DFT results

HgMo3Se6 (P-3m1)
functional: r²SCAN+rVV10
density: 7.52 g/cm³
energy above competing phases: 4 meV/atom
cohesive energy: 4.17 eV/atom

Sc₆Co₅Cu₃Sn₆ (P3m1, trigonal)
functional: r2SCAN meta-GGA
net moment: 0.00 μB/atom

cesium hexafluorotantalate(011̄2) slab (R3̄, rhombohedral)
functional: r²SCAN+rVV10
surface energy: 0.21 J/m2

LaCuO3 (Pnma)
functional: r²SCAN+U
energy of formation: -2.23 eV/atom

RbBaP (P6₃/mmc, hexagonal)
functional: r²SCAN+rVV10
bulk modulus: 32 GPa

LaCd₂ (P6/mmm, hexagonal)
functional: r2SCAN meta-GGA
shear modulus: 25 GPa
Young's modulus: 63 GPa

Ti₃W₄Si₄N₁₃ (P3̄m1, trigonal)
functional: r2SCAN meta-GGA
energy of formation: -1.14 eV/atom

La2NiMnO6 (P21/c), double counting: following, bands: r2scan, kelvin: 600, wavelength: 633
functional: r²SCAN+DMFT at 600 K with no U on the anions
reflectance at 633 nm by DMFT: 19 %
absorption coefficient at 633 nm by DMFT: 0.0 per μm
photon energy at which an insulator's absorption reaches 5 per μm by DMFT: 2.5 eV
solar absorptance of a 200 nm film by DMFT: 17 %

Mg₄Ta₂WAu₅ (P4/mmm, tetragonal), spin-orbit: if heavy
functional: the Boltzmann equation for a metal (r²SCAN, scaled by Ziman's formula, with PBEsol's spin-orbit correction)
phonon-limited resistivity at 77 K by Ziman's formula in r2SCAN, with any correction for spin-orbit coupling: 5.14 μΩ cm

ZrMo₈O₂₆ (P1̄, triclinic), scheme: MBD-FI, parts: layers
functional: HSE06+MBD-FI
exfoliation energy in HSE06+MBD-FI: 29.9 meV/Å²

Na₂AgSb (Cmcm, orthorhombic), temperature: 300
functional: r²SCAN+rVV10
lattice thermal conductivity along c at 300 K by the Boltzmann equation in r2SCAN: 1.87 W/(m K)

Co₃RuB₄ (Pm, monoclinic)
functional: r2SCAN meta-GGA
largest atomic moment: 0.71 μB
magnetisation: 0.00 T
size of the spin polarisation at Fermi level: 0.00 %
lead of parallel spins over the best other order: -4 meV per magnetic atom

Ca₂Al₃C₄ (R3̄m, rhombohedral)
functional: r2SCAN meta-GGA
density: 2.87 g/cm³
energy above competing phases: 47 meV/atom
cohesive energy: 5.33 eV/atom

cubic Hf3N4 (I-43d), carriers: electrons
functional: full matrix elements in PBEsol, on HSE06's bands
electron mobility from full matrix elements: 400 cm²/(V s)

Ti₂AlN MAX phase
functional: r²SCAN, from the Fermi surface
mean plasma frequency: 3.95 eV

Cu2MgO4 (I41/amd)
functional: HSE06 hybrid DFT
lattice thermal conductivity in its best direction at 300 K by the Boltzmann equation in HSE06: 47.51 W/(m K)
rise in the lattice thermal conductivity in HSE06 at 300 K with one isotope of each element: 2.4 %

ordered RbGa₀.₅Al₀.₅Sn₂ (P2₁, monoclinic)
functional: strained cells' levels (r²SCAN, without spin-orbit coupling)
electrons' deformation potential: 2.2 eV

CuGaGeSiAs₂P₂(11̄1) slab (P1, triclinic)
functional: r2SCAN meta-GGA
remark: may be polar
surface energy: 1.00 J/m2

PbNd3Sn3TaO14 (P21)
functional: Boltzmann equation in r²SCAN
share of the lattice thermal conductivity that is tunnelling between modes at 300 K by the Boltzmann equation in r2SCAN: 46.00 %
ratio of the best direction's lattice thermal conductivity to the worst's at 300 K by the Boltzmann equation in r2SCAN: 1.39
lattice thermal conductivity in its worst direction at 300 K by the Boltzmann equation in r2SCAN: 1.11 W/(m K)
mean width of the phonons, as a share of their frequency, in r2SCAN at 300 K: 3.7 %
mean lattice thermal conductivity in r2SCAN at 300 K: 1.35 W/(m K)

YSbTe (P4/nmm)
functional: r²SCAN+rVV10
density: 6.70 g/cm³
energy above competing phases: -68 meV/atom
cohesive energy: 4.53 eV/atom
states at Fermi level: 0.17 per eV per atom

copper(I) oxide (Cmce, orthorhombic)
functional: r²SCAN+U
shear modulus: 7 GPa
Young's modulus: 21 GPa
lab value: Cu2O (Cu2O type, Pn-3m): shear modulus = 10.35 GPa (Hill average from single-crystal elastic constants, ultrasonic pulse); Cu2O (cuprite, Pn-3m): Young's modulus = 30.12 GPa (293 K)

PtTe (R-3m)
functional: r²SCAN+D4
shear modulus: 23 GPa
Young's modulus: 60 GPa

Cs2Al2OSe3 (P-1), (210) surface
functional: r2SCAN meta-GGA
surface energy: 0.18 J/m2

BeAlRhSe4 (Imma)
functional: r2SCAN meta-GGA
energy of formation: -0.78 eV/atom

MnOs₃ (P6₃/mmc, hexagonal)
functional: r2SCAN meta-GGA
density: 19.13 g/cm³
energy above competing phases: 91 meV/atom
cohesive energy: 6.86 eV/atom
states at Fermi level: 0.95 per eV per atom

CaSc₄B₄ON₂ (P3̄m1, trigonal)
functional: r2SCAN meta-GGA
volume: 11.1 Å³/atom

Ta₈MoGa₂Sn(102) slab (C2/c, monoclinic)
functional: r2SCAN meta-GGA
surface energy: 2.25 J/m2

ordered Hf₀.₅Zr₀.₅O₂ (P1̄, triclinic)
functional: r2SCAN meta-GGA
lattice thermal conductivity in its best direction at 300 K by the Boltzmann equation in r2SCAN: 11.09 W/(m K)

zinc diarsenide (C2/c, monoclinic)
functional: HSE06 hybrid DFT
theoretical band gap: 0.42 eV
lab value: ZnAs2 (P21/c): band gap = 0.92 eV

hafnium tungstate (Cmmm, orthorhombic)
functional: r²SCAN+rVV10
remark: the magnetic order is undecided
largest atomic moment: 0.26 μB
magnetisation: 0.04 T
size of the spin polarisation at Fermi level: 64 %
lead of parallel spins over the best other order: 0.0 meV per magnetic atom

BaSrInSbO6 (R3)
functional: HSE06 hybrid DFT
theoretical band gap: 3.19 eV

NaGeTaO₅ (C2/c, monoclinic)
functional: HSE06+D3
theoretical least direct gap: 5.25 eV
theoretical band gap with spin-orbit coupling: 5.23 eV
density: 5.91 g/cm³
energy above competing phases: 13 meV/atom